Task: estimate the HSE06 on r2SCAN geometries result for an In atom (with a share of the trapped electrons; neighbours O at 2.10, 2.12, 2.29 and 2.55 Å; nearest metal In at 2.84 Å; 2.72 Å from the defect) at interstitial H (charge -1; as a hydroxyl; nearest metals Ga at 2.4 Å, In at 2.6 Å, Zn at 2.7 Å, In at 2.7 Å and In at 2.9 Å) in amorphous phase of In-Ga-Zn-O with 3:1:2 cation stoichiometry (remark: such values missed their lab check, which had only other elements; a learned potential made the glass; metals trap two of the electrons, and in HSE06 such forms are almost never as stable as charge +1; includes a lasting rearrangement of the glass).
Answer: ¹¹⁵In nuclear quadrupole coupling constant (C_Q) 331 MHz and EFG asymmetry parameter η 0.66

Q: What does HSE06 (relaxed in HSE06) give for fluorine interstitial (F_i) in amorphous In-Ga oxide with In:Ga = 3:1 (site occupied as fluoride at defect charge -1, In cations 2.09, 2.34 and 2.37 Å from F, electron chemical potential at the CBM, ½F2 reference state) (remark: a learned potential made the glass; not checked against measurements; one site in one model; includes a lasting rearrangement of the glass)?
A: The defect formation energy, q = -1 is -2.90 eV.

Q: What does r²SCAN give for O at the coincidence interface of Cu(111) with O-terminated α-Al2O3(0001) (0.72 nm² of interface per solute atom, surface cell ratio 13:4, relative rotation 13.9°, residual Al2O3 strain -4.2% / -4.2%) (remark: not checked against measurements; an idealized interface, with no sites tried inside the Al2O3; the host has moments that may be an artifact)?
A: The lowest segregation energy, referenced to an interstitial site in bulk Cu (negative values favour segregation) is -1.32 eV.

Q: What does ωB97M-V/C-PCM//B3LYP-D4 give for the aqueous reaction Si(NH2)2F-NHSiH3 + OH⁻ (Si–N scission, SiN_x cluster model) (explicit solvation by 2 further H2O, 1 mol dm⁻³ etchant, by an associative mechanism) (remark: this method missed its lab check; the change with temperature is unreliable; ωB97M-V's Si-N barriers are far below those from measured etch rates)?
A: The log₁₀(k_TST/s⁻¹) per bond (80 °C, [etchant] = 1 M) is 4.7.

Q: What does PBEsol give for diffusion of the pair of substitutional As and a vacancy on Si sites along the Σ5 (210)[001] symmetric tilt grain boundary in diamond-cubic Si (charge 0) (remark: not checked against measurements)?
A: The defect segregation energy E_seg, referenced to the same defect in bulk silicon (negative if bound) is -0.98 eV.

Q: What does r2SCAN+rVV10 give for Pd adatom on freestanding pristine h-BN monolayer, biaxially stretched by 4% (remark: this method missed its lab check)?
A: The binding energy at the most stable site, relative to the free atom (positive = bound) is 1.50 eV, the transition-state energy relative to the isolated atom, for passage through the sheet is 4.40 eV, the ΔE at the most stable site vs. bulk Pd is 2.94 eV and the energy of the penetration transition state referenced to bulk Pd is 8.84 eV.

Q: What does r²SCAN give for an O atom (bonded to 2 In and 1 Ga at 1.84 to 2.14 Å) in amorphous In-Ga-Zn oxide (In:Ga:Zn = 5:1:3) (defect-free, quenched sample 4) (remark: such values missed their lab check; a learned potential made the glass)?
A: The electric quadrupole coupling constant C_Q of the O-17 nucleus is 5.71 MHz and the EFG asymmetry parameter η is 0.32.

Task: estimate the PBEsol on rescaled r2SCAN geometries (VASP) result for Os_Ru at the (111) intrinsic stacking fault in cubic Ru (elemental ruthenium) [Fm-3m] (referenced to the corresponding site in the bulk crystal) (remark: not checked against measurements).
Answer: E_seg (hexagonal stacking, 1.1 Å from the fault midplane) 0.001 eV and segregation energy in a cubic-stacked layer 3.2 Å from the fault centre 0.013 eV

Task: estimate the ωB97M-V//ωB97X-D3(BJ) result for gaseous Hf(OiPr)3⁻ (anion of: triisopropoxohafnium).
Answer: spin multiplicity of the lowest electronic state 1

Task: estimate the r2SCAN ΔSCF result for an O atom (neighbours Ga at 1.88 Å (which has 4 O), Zn at 2.02 Å (3 O), Zn at 2.06 Å (5 O), In at 2.34 Å (3 O); 2.62 Å from the defect) at an O vacancy (charge 0; the missing O was bonded to 1 In, 1 Ga and 1 Zn; nearest metals In at 1.6 Å, Ga at 1.6 Å, Zn at 2.7 Å, Zn at 3.1 Å and Ga at 3.4 Å) in amorphous InGaZnO4 (remark: not checked against measurements; a learned potential made the glass).
Answer: ΔBE(O 1s) relative to the O mean in the defect-free film 0.31 eV

Q: What does HSE06 give for interstitial O near the interface of amorphous HfO2 on amorphous InGaZnO4 (0.5 Å into the amorphous HfO2 from interface 1, bonded to 1 O + 1 Zn at charge +2, bonded to 1 Hf + 1 In + 1 Zn at charge -2) (remark: one site in one model; shallow levels aren't counted; includes a wider rearrangement of the stack; the defect moves or rebonds away from this site; a broken-symmetry spin state; its depth differs with its charge)?
A: The stable charge state q at E_F = E_V (amorphous InGaZnO4) is 2 e and the stable charge q with the Fermi energy at the amorphous InGaZnO4 conduction-band edge is -2 e.

Task: estimate the RPBE//r2SCAN+rVV10 result for the reaction Zr* + 4 F* + 3 NH3(g) → Zr vacancy + ZrF(NH2)3(g) + 3 HF(g) at a top Zr atom (originally bonded to 6 F) on β-ZrF4(100) (1.54 nm² cell) (remark: r2SCAN+rVV10 missed its lab check on which materials etch).
Answer: overall reaction energy per atom removed 4.51 eV

Task: estimate the B3LYP-D4/C-PCM result for the fourth transition state in the aqueous cleavage of the Si-O bond of Si(NHSiH3)2(OH)-OSiH3 (a cluster model of silicon oxynitride) by acid hydrolysis with H3O⁺ (3 further explicit waters, etchant at 1 mol/L, associative path; at this point: 2 H transfers).
Answer: Si–O distance to the leaving group 1.836 Å and magnitude of the imaginary wavenumber 520 1/cm

Q: What does r2SCAN with HSE06 band edges give for Hf on Ta's site in ferroelectric LiTaO3 [R3c] (with the pure elements as reservoirs) (remark: not checked against measurements)?
A: The defect formation energy with E_F halfway between the VBM and CBM is -0.36 eV and the stable charge state q at midgap E_F is -1 e.

Q: What does RPBE//rev-vdW-DF2 give for the reaction Al(CH2CHCH2)(C2H5)2* → Al(CH2CHCH2)(C2H5)* + C2H5* on Al/Ir-terminated IrAl(110)?
A: The forward barrier E_a,fwd, referenced to the adsorbed reactant is 0.08 eV and the energy of the activated complex relative to the reactant in the gas phase is -1.06 eV.

Task: estimate the RPBE result for Re at the coincidence interface of Mo(110) with Si-terminated 3C-SiC(111) (one solute atom per 0.84 nm², matched at 6:5 surface cells, rotated by 19.5°, SiC strained by 2.3% and 0.2%) (remark: not checked against measurements; an idealized interface, with no sites tried inside the SiC).
Answer: minimum segregation energy over all sites, relative to a substitutional site in bulk Mo (negative if bound) -0.20 eV

Q: What does r2SCAN+rVV10 on rev-vdW-DF2 geometries give for an ordered monolayer of the thiol C6H6S (R-SH → RS* + H*, R = phenyl, H* on a surface anion) on clean monoclinic HfO2(001) (3.79 molecules per square nanometre, with 2 in the computational cell) (remark: this kind of calculation missed its lab check; such changes were mostly too negative)?
A: The Φ_coated − Φ_uncoated (step in E_vac at zero band bending) is -1.28 eV.

Task: estimate the r²SCAN result for an O atom (bonded to 5 In at 2.22 to 2.62 Å) in amorphous InZnO_x (In/Zn = 2/1) (defect-free, melt-quenched sample 1) (remark: such values missed their lab check; a learned potential made the glass).
Answer: electric quadrupole coupling constant C_Q of the O-17 nucleus -1.03 MHz and EFG asymmetry parameter η 0.88

Task: estimate the r²SCAN result for the fcc Ir(111) / 15 atomic planes of N-terminated rock-salt TiN(111) / fcc Ir(111) junction (listed from the bottom up, matched at 16:13:16 surface cells, strained by up to 0.5%, each crystal's close-packed rows turned from the last one's by 14° then 14°, the two leads twinned) (remark: an idealized interface; a lower structure may exist).
Answer: interplanar separation across the lower Ir/TiN interface 1.88 Å, shortest Ir-N contact at the bottom TiN-on-Ir interface 1.99 Å and shortest Ir-Ti contact at the bottom TiN-on-Ir interface 2.90 Å

Task: estimate the transition-state theory on optB88-vdW//r2SCAN+rVV10 result for SiH2I2 adsorbed on bare W(110) (1.13 nm² cell) (remark: not checked against measurements; a lower, reacted state exists).
Answer: activation energy for molecular desorption from the Arrhenius equation at 250 °C 3.07 eV, 150 °C rate constant for desorption as the intact molecule, as log10(k/s⁻¹) -19.0, 250 °C rate constant for desorption as the intact molecule, as log10(k/s⁻¹) -12.0, 350 °C rate constant for desorption as the intact molecule, as log10(k/s⁻¹) -7.3 and 450 °C rate constant for desorption as the intact molecule, as log10(k/s⁻¹) -3.9

Q: What does binary-encounter-Bethe (BEB) theory on Hartree-Fock orbitals with an ωB97M-V threshold give for gaseous AlH(NiPr2) (name: (diisopropylamido)hydridoaluminium) (remark: not checked against measurements)?
A: The maximum total electron-impact ionization cross section is 21.5 Å² and the E(σ_max) for electron-impact ionization is 72 eV.

Q: What does LDA give for a 5-layer stack of MoS2 in AbA CaC AcA BaB AbA stacking (anion positions in capital letters, lowest atomic plane first) (remark: not checked against measurements)?
A: The atom-averaged electrostatic potential of layer 2 minus that of layer 1 (counting from the bottom) is 93.8 mV, the atom-averaged electrostatic potential of layer 3 minus that of layer 2 (counting from the bottom) is 1.8 mV, the atom-averaged electrostatic potential of layer 4 minus that of layer 3 (counting from the bottom) is 81.0 mV and the atom-averaged electrostatic potential of layer 5 minus that of layer 4 (counting from the bottom) is -13.5 mV.

Task: estimate the PBE0-D3(BJ)//ωB97X-D3(BJ) result for the gas-phase dissociative ionization e⁻ + Si(NEtMe)(OMe)2 → Si(NEtMe)(OMe)⁺ + OCH3 + 2 e⁻ (remark: not checked against measurements).
Answer: 0 K thermochemical threshold energy 10.45 eV

Task: estimate the PBEsol result for a 6-atom Ru cluster on bare tetragonal W2N(001), of the β-Mo2N type (lowest flat-lying form) (remark: the surface is metastable, as it has a lower form; the flat form isn't level).
Answer: shortest Ru-Ru bond length in the cluster 2.43 Å, distance to the nearest surface N atom 1.93 Å, Bader net charge on the supported cluster (positive = electron-deficient) -2.09 e, net spin magnetization of the cluster by Hirshfeld partitioning 0.0 Bohr magnetons and cluster–support adhesion energy, E_adh (gas-phase cluster fixed in the adsorbed geometry as reference, positive for binding) 25.19 eV